Simulation summary

PET-OMat-S (machine-learned potential) predicts that hexagonal Ca3Ag3AsP2 in P-62m (P-62m order with 44% unlike pairs) has an energy relative to the P-62m order with 67% unlike pairs of 4.492 meV/atom.